Simulation summary

DFT (r2SCAN) gives La7 N2 Zn3 [Cmmm] a field gradient Vzz (N) of -0.68 ×10²¹ V/m², a field gradient's asymmetry (N) of 0.56, a quadrupole coupling size (N) of 0.335 MHz and a highest NQR line (N) of 0.298 MHz.

DFT (r2SCAN) predicts that Ga3 In1 Ti12 [Pmmm] has a largest spin moment within a sphere of 0.63 μB.

r2SCAN+rVV10 gives Ni2 Sb1 Se3 [R-3m] a colour CIELAB (L*) of 81, a colour CIELAB (a*) of 0.00, a colour CIELAB (b*) of 2 and a colour CIELAB (C*) of 2.

r2SCAN+rVV10 gives I6 Mg2 Sn1 [C2/m] a mean electron effective mass of 0.79 electron masses.

r2SCAN+rVV10 gives Ba6N3I2Cl [P-3m1] a distance to the next valence band of 0.01 eV.

DFT (r2SCAN) gives Rh3 Ti1 Zn2 [P4/mmm] a reflectance (450 nm) of 53 %, a reflectance (550 nm) of 48 %, a reflectance (633 nm) of 51 % and a reflectance (650 nm) of 52 %.

DFT (r2SCAN) gives LuNiH4 [Cmcm] an electrons per atom (filled shells, H 1s) of 1.2 and a band centre from the Fermi level (filled shells, H 1s) of -6.71 eV.

DFT (r2SCAN) gives Co2 Ni5 Pd1 [Pbam] a formation energy of 0.04 eV per atom.

DFT (r2SCAN) gives Dion–Jacobson RbPb2Nb3O10 a volume of 14.9 Å³ per atom.

r2SCAN+U predicts that Mn6O5F7 [P1] has a mean electron effective mass of 5.60 electron masses.

r2SCAN shifted to the HSE06 gap predicts that Ba1 Ca1 O6 Pu1 [P-31c] has a theoretical onset above band gap of 0.03 eV, an onset of direct absorption at 10 per μm of 3.67 eV, a direct absorption at 589 nm of 0.00 per μm and an efficiency of an ideal solar cell 0.5 μm thick by direct absorption of 9.8 %.

DFT (r2SCAN) gives Cu1 Ni1 Zn2 [Fm-3m] a plasma frequency of 8.17 eV, a rms Fermi velocity of 9.11 ×10⁵ m/s and a resistivity times mean free path of 6.76 ×10⁻¹⁶ Ω m².